According to HSE, Hf3SiO (Cmcm) (on the lattice of Ti3SiO) has a DOS near E_F (about ±0.2 eV) of 0.171 states/eV per atom. According to OFR2, Mg₃La₃Pt₂Zn (P6̄2m) has a DOS near E_F (about ±0.2 eV) of 0.677 states/eV per atom. At the optB86b-vdW level, IrAg₇ (Fm3̄m) (6 GPa) shows a DOS near E_F (about ±0.2 eV) of 0.401 states/eV per atom. At the WC level, SrAgSb (P6̄m2) shows a DOS near E_F (about ±0.2 eV) of 0.162 states/eV per atom. According to HSE12s, MgLa₂NiIn (P4/mmm) (under +1.5% shear between [110] and [001]) has a DOS near E_F (about ±0.2 eV) of 0.636 states/eV per atom, a total energy per atom referenced to zero strain of 0.496 meV per atom and a τ of 0.370 GPa. At the GGA-PBEsol level, IrCo₂NiGe₄ (Pm) shows a DOS near E_F (about ±0.2 eV) of 0.475 states/eV per atom. According to r²SCAN, Sn₂ZrSe₅Te (P3m1) (at the lattice parameters of Sn₂TiSe₅Te) has a DOS near E_F (about ±0.2 eV) of 0.147 states/eV per atom. According to r2SCAN+rVV10, MnAu6Ag2 (C2/m) (+2.4% biaxial strain in the (100) plane) has a DOS near E_F (about ±0.2 eV) of 0.285 states/eV per atom, a degree of spin polarisation around E_F of 1.09 % and a maximum spin magnetic moment on a single atom of 4.420 Bohr magnetons. At the HSE level, LaAs₂O₄I (P4/mmm) shows a DOS near E_F (about ±0.2 eV) of 0.035 states/eV per atom. According to HSE12, AuPd2CuSn2 (P3m1) (-0.5% uniaxial strain along [1-100]) has a DOS near E_F (about ±0.2 eV) of 0.229 states/eV per atom, a total energy per atom referenced to zero strain of 0.194 meV per atom and a σ_uniaxial (tensile > 0) of -0.486 GPa. At the HISS level, Mg₄Pt₂PdAu (R3̄m) shows a DOS near E_F (about ±0.2 eV) of 0.268 states/eV per atom. At the LDA level, WRu₂Ni₃Al₄ (P4mm) shows a DOS near E_F (about ±0.2 eV) of 0.613 states/eV per atom. At the r²SCAN level, Hf₄BC₃ (Pm3̄m) shows a DOS near E_F (about ±0.2 eV) of 0.253 states/eV per atom, a Voigt–Reuss–Hill shear modulus of 163.3 GPa, a modulus of elasticity (Hill average) of 396.6 GPa, a C11 of 475.6 GPa, a C12 of 109.0 GPa and a C44 of 151.2 GPa. According to vdW-DF-cx, YB₆ (Pm3̄m) (biaxial ε_∥ = -2%, (110) plane) has a DOS near E_F (about ±0.2 eV) of 0.119 states/eV per atom. At the PBEsol+SOC level, Os6BSi2 (P-62m) shows a DOS near E_F (about ±0.2 eV) of 0.650 states/eV per atom. At the OFR2 level, WPt₄ (I4/m) ((110) biaxial strain, ε_∥ = +2.4%, ε_⊥ = 0) shows a DOS near E_F (about ±0.2 eV) of 0.908 states/eV per atom.